| Formula | Space group | Case | Theory | Length of lattice vector a [angstrom] | c lattice constant [angstrom] | avg. dopant–NN distance (14 neighbors) [angstrom] | ΔV_atom/V_atom [%] |
|---|---|---|---|---|---|---|---|
| Ni₄AgCuSn₂ | R3̄m | Mn dopant on a Ni site (next to 3 Ag, 1 Cu, 6 Ni and 4 Sn), with 6.25% manganese | DFT-PBE | 4.312 | 21.34 | 2.857 | 1.085 |